With r²SCAN+rVV10, we obtain for the reaction [C2H5O]* + MoCl5 → Cl* + [C2H5O]MoCl4 at a full inhibitor layer of ethanol (bound by EtOH + OH* → C2H5O* + H2O; 5.6 per nm²) on Cu2O(100) with 5.6 bridging OH/nm² (model of native copper oxide) (slab cell with a surface area of 1.43 nm²) (remark: not checked against measurements; from a constrained structure, not a true saddle) an E_TS relative to the separated reactants of -0.54 eV.
Calculations on the reaction [C6H15O3Si]* + Hf(OtBu)4 → OtBu* + [C6H15O3Si]Hf(OtBu)3* (Hf(OtBu)4 = tetrakis(tert-butoxo)hafnium) at a full inhibitor layer of trimethoxy(propyl)silane (bound by Si(nPr)(OMe)3 → SiC6H15O3* + ½ H2; 1.9 per nm²) on clean (0001) surface of ruthenium (1.57 nm² supercell, gas pressure 10 Pa) with transition-state theory on r²SCAN+rVV10 (remark: not checked against measurements; a structure isn't fully relaxed; from a constrained structure, not a true saddle; with estimated vibrations) yield a log10(ν / s⁻¹) of the reaction out of the adsorbed state at 250 °C of 11.8 and a log10 k_fwd (k_fwd in s⁻¹, adsorbed reactant) at 250 °C of -17.5.
With ωB97M-V//ωB97X-D3(BJ), we obtain for the gas-phase dissociation HfF3(NMe2)⁻ → HfF2(NMe2) + F⁻ (remark: not checked against measurements) a dissociation energy at 0 K of 3.63 eV.
Calculations on P dopant at the coincident-lattice interphase boundary between Cu(111) and body-centred cubic Ta(110) (one impurity atom per 0.78 nm², near-coincidence match of 14:10 surface cells, in-plane rotation 10.2°, misfit accommodated by straining the tantalum 3.1% and -2.7%) with GGA-PBEsol (remark: not checked against measurements; an idealized interface, with no sites tried inside the Ta) yield an E_seg,min (from a bulk Cu substitutional site, negative if bound) of -0.66 eV.